clean monoclinic WO3(001), ordered monolayer of the phosphonic acid C6H2F5O3P (R-PO(OH)2 → RPO3H* + H*, R = pentafluorophenyl, H* on a surface anion), 2-molecule cell, 3.69 molecules/nm² / BEEF-vdW on rev-vdW-DF2 geometries (remark: this kind of calculation missed its lab check; such changes were mostly too negative; protons moved, so the layer isn't quite the equation's product) / work function shift relative to the uncoated surface, from the vacuum potential step in the absence of band bending: -0.52 eV
diffusion of the interstitial F along the Σ9 (221)[1-10] symmetric tilt grain boundary in CsCl-type RuAl / r2SCAN meta-GGA (remark: not checked against measurements) / defect segregation energy, E_seg, from the RuAl bulk to the boundary (negative for attraction): -2.66 eV